formula  case  functional  remark  result
slab model of the orthorhombic Pca21 HfO₂ (010) surface (free-standing, 6 cation layers)  polar axis along c, clean surfaces  r2SCAN+rVV10  not checked against measurements; the k-mesh can miss a band edge  E_vac − E_VBM averaged over both surfaces 7.44 eV; average electron affinity (EA) of the top and bottom surfaces 3.11 eV; theoretical band gap (counting any surface states) 4.32 eV
a free-standing (101) film of 8 cation layers cut from polar orthorhombic (Pca21) ZrO2  polar axis c, with 1 × (Cl⁻ added on the positive face and H⁺ added on the negative face) per 37 Å² cell  r2SCAN+rVV10  the same calculation in HSE06 missed its lab check; sensitive to the arrangement of H; the k-mesh can miss a band edge  ionization energy (IE) from the bulk VBM at the face with positive polarization charge 7.30 eV; ionisation energy I from bulk Ev at the surface with negative bound charge 6.15 eV
a free-standing (001) film of 2 cation layers cut from polar orthorhombic (Pca21) Hf0.5Zr0.5O2  polar axis c, Hf and Zr in alternate planes, bare, faces named by its polarization as cut  one-shot HSE06 on r2SCAN+rVV10 orbitals and geometries  not checked against measurements; the film left that phase as it relaxed, and what it became depends on the search; the k-mesh can miss a band edge  ionization energy I at the face with positive polarization charge 8.28 eV; ionisation energy I of the surface with negative bound charge 8.28 eV; electron affinity E_vac − EC on the side with positive bound polarization charge 2.47 eV; EA (negative polar face) 2.46 eV; theoretical band gap (counting any surface states) 5.82 eV